DFT results

At the a dielectric-dependent hybrid+SOC level, the β-AlGaO3/β-Al1.25In0.25Ga0.5O3 interface (substrate: β-AlGaO3(010)) shows a ΔEc (second layer relative to the first layer) of -0.413 eV, a calculated band gap of the first layer of 6.405 eV and a calculated band gap of the second layer of 6.107 eV. At the HSE level, GaSb(110)/AlInAs2(112) [zincblende (110)], lattice match 2 (remark: not checked against measurements) shows a ΔEv (film relative to the substrate) of 0.86 eV and a ΔEc (film relative to the substrate) of 0.09 eV. According to r²SCAN, PdSn on a CdS(000-1) substrate has a γ_int of 0.90 J m⁻². At the r2SCAN+rVV10 level, YTaO4(010) covered by Mo(110) (remark: this method failed a lab check: a work of adhesion's change between two substrates) shows a work of separation of 1.37 J m⁻², a work of adhesion (lesser of the work of separation and twice the metal surface energy) of 1.37 J m⁻² and a wetting angle of 126 deg. According to r2SCAN+rVV10 with HSE06 band edges, ScN(001) covered by Al(111) has an electron Schottky barrier of -0.42 eV. At the HSE level, Cu in an interfacial interstitial site of the Si0.5Ge0.5/Si(110) heterostructure (1.19×10¹⁴/cm²) (remark: the alloy is an ordered stand-in) shows a segregation energy relative to bulk silicon of 0.02 eV, a segregation energy from bulk Si0.5Ge0.5 of -0.14 eV and a solute partitioning energy from silicon into Si0.5Ge0.5 of 0.16 eV. At the r2SCAN+rVV10 level, CaMoO4(112) covered by In(101) (remark: this method failed a lab check: a work of adhesion's change between two substrates) shows a work of separation of 0.40 J m⁻², a work of adhesion (lesser of the work of separation and twice the metal surface energy) of 0.40 J m⁻² and a wetting angle of 103 deg. At the r2SCAN+rVV10 level, a Si3Ge(112) [diamond structure (110)]/SnWO4(010) junction shows a work of separation of 0.70 J m⁻², a shortest distance across the interface of 2.69 Å and an interface dipole (ID) of 0.47 eV. At the r2SCAN with HSE06 band edges level, CrP2 on a Ge(100) substrate (remark: this method failed its lab check) shows an electron Schottky barrier of 0.48 eV and a hole Schottky barrier of 0.17 eV. At the r2SCAN+rVV10 level, a Ti5Te4(110)/Gd2O3(110) junction (remark: this method failed a lab check: work of separation) shows a work of separation of 1.09 J m⁻². According to a dielectric-dependent hybrid+SOC, the β-Al0.75In0.5Ga0.75O3/β-Ga2O3 interface (substrate: β-Al0.75In0.5Ga0.75O3(010)) (remark: this method failed a lab check: barrier for holes) has a ΔEv (first layer relative to the second layer) of -0.021 eV. At the r2SCAN+rVV10 level, P-6m2 WC(10-11) on R-3m La2GeI2(0001) (remark: this method failed a lab check: work of separation) shows a work of separation of 0.79 J m⁻². According to r2SCAN+rVV10, ZrS2 monolayer on a HfTe2 electrode has an unrelaxed work of separation W_sep of 0.238 J m⁻², a vertical separation dz at the interface of 3.455 Å, a contact work function of 4.891 eV and a vacuum level shift on adding the 2D layer of 0.432 eV. At the r2SCAN+rVV10 level, a Ba2ZnBi2(010)/tetragonal HfO2(001) junction shows a work of separation of 0.88 J m⁻², a shortest distance across the interface of 2.78 Å and an interface dipole (ID) of -1.47 eV. At the r2SCAN with HSE06 band edges level, CoSi on Si(001), with segregated Ba (remark: this method failed its lab check) shows an electron Schottky barrier of 0.36 eV and a hole Schottky barrier of 0.76 eV. According to r2SCAN+rVV10 with HSE06 band edges, a Ti2AlN(0001) contact to B6As(01-12) (remark: this method failed a lab check: a barrier's change between two metals on one substrate) has an electron Schottky barrier of 1.11 eV and a hole Schottky barrier of 2.28 eV. According to r2SCAN with HSE06 band edges, LaPt5 on a 6H-SiC(000-1) substrate (remark: this method failed its lab check) has an electron Schottky barrier of 1.00 eV and a hole Schottky barrier of 1.91 eV. At the r2SCAN+rVV10 level, an AuSn(0001)/CsO(010) junction shows a shortest distance across the interface of 2.22 Å and an interface dipole (ID) of 2.32 eV. At the r2SCAN+rVV10 with HSE06 band edges level, a HoHg(100) contact to Si2CN4(100) (remark: this method failed a lab check: a barrier's change between two metals on one substrate; 4f levels left out) shows an electron Schottky barrier of 2.18 eV and a hole Schottky barrier of 3.58 eV. At the r2SCAN+rVV10 level, a PrH2(110)/RuAs2(010) junction (remark: this method failed a lab check: work of separation) shows a work of separation of 2.09 J m⁻². At the r2SCAN+rVV10 with HSE06 band edges level, CdP2(100)/rhombohedral Al2O3(11-23) shows a ΔEv (film relative to the substrate) of 2.99 eV and a ΔEc (film relative to the substrate) of -3.09 eV. At the r²SCAN level, PtSi(001) contact to Si(001) with gallium substituted for silicon at the interface (0.84×10¹⁴/cm²) (remark: the Fermi level reaches a band edge; an idealized interface; this method failed its lab check) shows a ΔΦBn (doped − undoped) of -0.01 eV. At the r2SCAN+rVV10 level, a NiAl(110)/Si2N2O(110) junction shows a shortest distance across the interface of 1.86 Å and an interface dipole (ID) of -0.34 eV. According to a dielectric-dependent hybrid+SOC, the Ca0.5Pb0.5HfO3/PbSnO3 interface (substrate: Ca0.5Pb0.5HfO3(001)) (remark: this method failed a lab check: barrier for electrons) has a ΔEc (second layer relative to the first layer) of -1.819 eV. According to r2SCAN+rVV10, a HoHg(110)/CuAlS2(110) junction has a shortest distance across the interface of 2.72 Å and an interface dipole (ID) of -0.72 eV. According to r²SCAN, Ta2Si on an InGaP2(001) substrate has a γ_int of 0.87 J m⁻². According to r2SCAN+rVV10, polar orthorhombic hafnia-type HfO2(110) covered by Ni(111) has a film–substrate separation of 1.84 Å. At the r2SCAN with HSE06 band edges level, ZrSi on Si(110), with segregated Ge (remark: this method failed its lab check) shows an electron Schottky barrier of 0.31 eV and a hole Schottky barrier of 0.81 eV. At the r²SCAN level, MoSi2 on AlAs(001) shows a γ_int of 2.19 J m⁻². According to r2SCAN+rVV10 with HSE06 band edges, PbTe(100)/Rb2S3(110) has a ΔEv (film relative to the substrate) of 0.37 eV. According to a dielectric-dependent hybrid+SOC, the SrZr0.25Ge0.75O3/K0.5Ag0.5TaO3 interface (substrate: K0.5Ag0.5TaO3(001)) has a ΔEv (first layer relative to the second layer) of -0.180 eV, a calculated band gap of the first layer of 4.562 eV and a calculated band gap of the second layer of 3.584 eV. At the r²SCAN level, VP on a GaSb(100) substrate shows a γ_int of 1.71 J m⁻².